Computed values

low-density amorphous InGaZnO₄ (5.53 g/cm³), In atom (bonded to 4 O; to 5 O without the defect; 2.60 Å from the defect) at an O vacancy (charge 0; the missing O was bonded to 3 In and 1 Ga; nearest metals In at 1.7 Å, Ga at 1.8 Å, In at 2.4 Å, In at 2.6 Å and Zn at 3.3 Å) by r2SCAN (remark: not checked against measurements; a learned potential made the glass; with the core hole its sign may differ) => initial-state In 1s binding-energy shift (relative to its element's mean in the defect-free film) 0.22 eV, initial-state In 1s binding-energy shift (relative to the same atom without the defect) 0.10 eV
amorphous indium gallium zinc oxide with an atomic ratio of In:Ga:Zn = 4:2:3, In atom (bonded to 5 O; 3.86 Å from the defect) at an O vacancy (charge +2; the missing O was bonded to 1 In, 1 Ga and 2 Zn; nearest metals Zn at 2.3 Å, Zn at 2.3 Å, Ga at 2.9 Å, Ga at 3.2 Å and In at 3.7 Å) by r2SCAN (remark: not checked against measurements; a learned potential made the glass; includes a lasting rearrangement of the glass; without the cell's charged background, about 0.2 eV higher per unit of positive charge; with the core hole its sign may differ) => initial-state In 1s binding-energy shift (relative to its element's mean in the defect-free film) 0.29 eV, initial-state In 1s binding-energy shift (relative to the same atom without the defect) 0.17 eV
amorphous indium gallium zinc oxide with an atomic ratio of In:Ga:Zn = 3:1:2, In atom (bonded to 5 O and 1 H; to 6 O without the defect; 2.29 Å from the defect) at an O vacancy holding two H (charge +2; as one H on metal and a hydroxyl; the missing O was bonded to 2 In and 1 Ga; nearest metals In at 2.1 Å, In at 2.4 Å, Ga at 2.4 Å, Ga at 3.2 Å and Zn at 3.5 Å) by r2SCAN (remark: not checked against measurements; a learned potential made the glass; without the cell's charged background, about 0.2 eV higher per unit of positive charge; with the core hole its sign may differ) => initial-state In 1s binding-energy shift (relative to its element's mean in the defect-free film) 0.37 eV, initial-state In 1s binding-energy shift (relative to the same atom without the defect) 0.27 eV
amorphous indium gallium zinc oxide with an atomic ratio of In:Ga:Zn = 10:1:1, In atom (bonded to 6 O; to 5 O without the defect; 1.65 Å from the defect) at an O vacancy (charge +2; the missing O was bonded to 3 In; nearest metals In at 1.7 Å, In at 2.3 Å, In at 2.4 Å, In at 3.1 Å and In at 3.3 Å) by r2SCAN (remark: not checked against measurements; a learned potential made the glass; includes a lasting rearrangement of the glass; without the cell's charged background, about 0.2 eV higher per unit of positive charge; with the core hole its sign may differ) => initial-state In 1s binding-energy shift (relative to its element's mean in the defect-free film) 0.07 eV, initial-state In 1s binding-energy shift (relative to the same atom without the defect) 0.21 eV
a-In-Zn-O (cation ratio In:Zn = 1:2), In atom (bonded to 6 O; 3.83 Å from the defect) at an O vacancy (charge +2; the missing O was bonded to 3 In and 2 Zn; nearest metals Zn at 2.2 Å, In at 2.4 Å, In at 2.4 Å, Zn at 2.4 Å and In at 2.6 Å) by r2SCAN (remark: not checked against measurements; a learned potential made the glass; without the cell's charged background, about 0.2 eV higher per unit of positive charge; with the core hole its sign may differ) => initial-state In 1s binding-energy shift (relative to its element's mean in the defect-free film) -0.21 eV, initial-state In 1s binding-energy shift (relative to the same atom without the defect) 0.17 eV
a-In-Ga-O (cation ratio In:Ga = 1:1), In atom (bonded to 5 O; 3.76 Å from the defect) at an O vacancy (charge +2; the missing O was bonded to 1 In and 2 Ga; nearest metals Ga at 1.9 Å, In at 2.5 Å, Ga at 2.7 Å, In at 3.4 Å and Ga at 3.5 Å) by r2SCAN (remark: not checked against measurements; a learned potential made the glass; includes a lasting rearrangement of the glass; without the cell's charged background, about 0.2 eV higher per unit of positive charge; with the core hole its sign may differ) => initial-state In 1s binding-energy shift (relative to its element's mean in the defect-free film) 0.04 eV, initial-state In 1s binding-energy shift (relative to the same atom without the defect) -0.29 eV
amorphous indium gallium zinc oxide with an atomic ratio of In:Ga:Zn = 2:1:1, In atom (bonded to 5 O; 2.69 Å from the defect) at interstitial H (charge +1; as a hydroxyl; nearest metals Zn at 2.4 Å, Ga at 2.5 Å, In at 2.7 Å, Zn at 2.8 Å and Ga at 3.1 Å) by r2SCAN (remark: not checked against measurements; a learned potential made the glass; without the cell's charged background, about 0.2 eV higher per unit of positive charge; with the core hole its sign may differ) => initial-state In 1s binding-energy shift (relative to its element's mean in the defect-free film) 0.39 eV, initial-state In 1s binding-energy shift (relative to the same atom without the defect) 0.39 eV
amorphous form of In₂O₃, In atom (bonded to 6 O; 2.72 Å from the defect) at interstitial H (charge -1; as a hydroxyl; nearest metals In at 2.6 Å, In at 2.7 Å, In at 3.0 Å, In at 3.2 Å and In at 3.2 Å) by r2SCAN (remark: not checked against measurements; a learned potential made the glass; it may ionize in a larger cell; metals trap two of the electrons, and in HSE06 such forms are almost never as stable as charge +1; includes a lasting rearrangement of the glass; without the cell's charged background, about 0.2 eV higher per unit of positive charge; with the core hole its sign may differ) => initial-state In 1s binding-energy shift (relative to its element's mean in the defect-free film) -0.05 eV, initial-state In 1s binding-energy shift (relative to the same atom without the defect) 0.14 eV
amorphous indium gallium zinc oxide with an atomic ratio of In:Ga:Zn = 2:1:3, In atom (bonded to 6 O; 3.55 Å from the defect) at an O vacancy (charge 0; the missing O was bonded to 1 In and 2 Zn; nearest metals In at 1.2 Å, Zn at 2.3 Å, Zn at 2.4 Å, In at 3.0 Å and Zn at 3.1 Å) by r2SCAN (remark: not checked against measurements; a learned potential made the glass; includes a lasting rearrangement of the glass; with the core hole its sign may differ) => initial-state In 1s binding-energy shift (relative to its element's mean in the defect-free film) -0.13 eV, initial-state In 1s binding-energy shift (relative to the same atom without the defect) -0.18 eV
a-In-Zn-O (cation ratio In:Zn = 1:1), In atom (bonded to 5 O; 3.62 Å from the defect) at an O vacancy holding one H (charge +1; as H on metal; the missing O was bonded to 1 In and 3 Zn; nearest metals Zn at 1.9 Å, Zn at 2.0 Å, Zn at 2.2 Å, In at 2.4 Å and Zn at 3.0 Å) by r2SCAN (remark: not checked against measurements; a learned potential made the glass; without the cell's charged background, about 0.2 eV higher per unit of positive charge; with the core hole its sign may differ) => initial-state In 1s binding-energy shift (relative to its element's mean in the defect-free film) -0.06 eV, initial-state In 1s binding-energy shift (relative to the same atom without the defect) 0.28 eV
a-In-Ga-O (cation ratio In:Ga = 3:1), In atom (bonded to 6 O; 4.00 Å from the defect) at an O vacancy holding one H (charge -1; as H on metal; the missing O was bonded to 2 In and 1 Ga; nearest metals In at 2.0 Å, In at 2.0 Å, In at 3.4 Å, In at 3.4 Å and In at 3.5 Å) by r2SCAN (remark: not checked against measurements; a learned potential made the glass; metals trap two of the electrons, and in HSE06 such forms are almost never as stable as charge +1; without the cell's charged background, about 0.2 eV higher per unit of positive charge; with the core hole its sign may differ) => initial-state In 1s binding-energy shift (relative to its element's mean in the defect-free film) 0.06 eV, initial-state In 1s binding-energy shift (relative to the same atom without the defect) 0.01 eV
amorphous indium gallium zinc oxide with an atomic ratio of In:Ga:Zn = 3:1:1, In atom (bonded to 5 O; 3.66 Å from the defect) at an O vacancy holding one H (charge +1; as H on metal; the missing O was bonded to 2 In and 1 Zn; nearest metals In at 1.9 Å, In at 2.2 Å, Zn at 3.0 Å, Ga at 3.2 Å and In at 3.7 Å) by r2SCAN (remark: not checked against measurements; a learned potential made the glass; includes a lasting rearrangement of the glass; without the cell's charged background, about 0.2 eV higher per unit of positive charge; with the core hole its sign may differ) => initial-state In 1s binding-energy shift (relative to its element's mean in the defect-free film) 0.43 eV, initial-state In 1s binding-energy shift (relative to the same atom without the defect) 0.15 eV
a-In-Ga-O (cation ratio In:Ga = 1:5), In atom (bonded to 6 O; 3.51 Å from the defect) at an O vacancy holding one H (charge -1; as H on metal; the missing O was bonded to 1 In and 3 Ga; nearest metals Ga at 1.5 Å, Ga at 2.1 Å, Ga at 2.1 Å, In at 2.3 Å and In at 3.5 Å) by r2SCAN (remark: not checked against measurements; a learned potential made the glass; metals trap two of the electrons, and in HSE06 such forms are almost never as stable as charge +1; without the cell's charged background, about 0.2 eV higher per unit of positive charge; with the core hole its sign may differ) => initial-state In 1s binding-energy shift (relative to its element's mean in the defect-free film) 0.03 eV, initial-state In 1s binding-energy shift (relative to the same atom without the defect) 0.08 eV
amorphous indium gallium zinc oxide with an atomic ratio of In:Ga:Zn = 4:1:1, In atom (bonded to 6 O; 3.84 Å from the defect) at an O vacancy holding one H (charge +1; as H on metal; the missing O was bonded to 2 In, 1 Ga and 1 Zn; nearest metals Ga at 2.0 Å, Zn at 2.2 Å, In at 2.4 Å, In at 2.6 Å and In at 2.8 Å) by r2SCAN (remark: not checked against measurements; a learned potential made the glass; without the cell's charged background, about 0.2 eV higher per unit of positive charge; with the core hole its sign may differ) => initial-state In 1s binding-energy shift (relative to its element's mean in the defect-free film) 0.33 eV, initial-state In 1s binding-energy shift (relative to the same atom without the defect) 0.04 eV
a-In-Zn-O (cation ratio In:Zn = 1:3), In atom (with a share of the trapped electrons; neighbours O at 2.13, 2.25, 2.25 and 2.27 Å; nearest metal Zn at 2.70 Å; 4.24 Å from the defect) at interstitial H (charge -1; as a hydroxyl; nearest metals Zn at 2.2 Å, Zn at 2.3 Å, In at 2.5 Å, In at 2.6 Å and In at 2.6 Å) by r2SCAN (remark: not checked against measurements; a learned potential made the glass; it may ionize in a larger cell; metals trap two of the electrons, and in HSE06 such forms are almost never as stable as charge +1; includes a lasting rearrangement of the glass; without the cell's charged background, about 0.2 eV higher per unit of positive charge; with the core hole its sign may differ) => initial-state In 1s binding-energy shift (relative to its element's mean in the defect-free film) 0.31 eV, initial-state In 1s binding-energy shift (relative to the same atom without the defect) 0.30 eV
amorphous In-Ga-Zn oxide (In:Ga:Zn = 1:3:2), In atom (bonded to 5 O; 3.40 Å from the defect) at an O vacancy holding two H (charge 0; as two H on metals; the missing O was bonded to 2 In, 1 Ga and 1 Zn; nearest metals In at 1.6 Å, Ga at 1.8 Å, Zn at 2.7 Å, In at 3.3 Å and Ga at 3.8 Å) by r2SCAN (remark: not checked against measurements; a learned potential made the glass; the structure isn't a minimum in HSE06; includes a lasting rearrangement of the glass; with the core hole its sign may differ) => initial-state In 1s binding-energy shift (relative to its element's mean in the defect-free film) 0.02 eV, initial-state In 1s binding-energy shift (relative to the same atom without the defect) 0.07 eV
amorphous In-Zn oxide (In:Zn = 2:1), In atom (bonded to 5 O; 2.52 Å from the defect) at interstitial H (charge -1; as a hydroxyl; nearest metals In at 2.3 Å, Zn at 2.3 Å, In at 2.4 Å, In at 2.5 Å and In at 2.9 Å) by r2SCAN (remark: not checked against measurements; a learned potential made the glass; it may ionize in a larger cell; metals trap two of the electrons, and in HSE06 such forms are almost never as stable as charge +1; includes a lasting rearrangement of the glass; without the cell's charged background, about 0.2 eV higher per unit of positive charge; with the core hole its sign may differ) => initial-state In 1s binding-energy shift (relative to its element's mean in the defect-free film) -0.20 eV, initial-state In 1s binding-energy shift (relative to the same atom without the defect) 0.07 eV
amorphous indium gallium zinc oxide with an atomic ratio of In:Ga:Zn = 5:1:6, In atom (bonded to 6 O; 3.88 Å from the defect) at an O vacancy holding one H (charge +1; as H on metal; the missing O was bonded to 1 In and 3 Zn; nearest metals Zn at 1.8 Å, In at 2.1 Å, Zn at 2.4 Å, Zn at 2.4 Å and In at 3.6 Å) by r2SCAN (remark: not checked against measurements; a learned potential made the glass; without the cell's charged background, about 0.2 eV higher per unit of positive charge; with the core hole its sign may differ) => initial-state In 1s binding-energy shift (relative to its element's mean in the defect-free film) 0.07 eV, initial-state In 1s binding-energy shift (relative to the same atom without the defect) -0.05 eV